Computed values

BiSn5Se6 in C2/m
functional: r2SCAN+rVV10
resistivity × MFP, worst axis: 48.3 ×10⁻¹⁶ Ω m²

Zr4SnSb7 in Pm, Mössbauer hyperfine parameters of 121Sb
functional: r²SCAN
mean IS (vs. InSb): 0.08 mm/s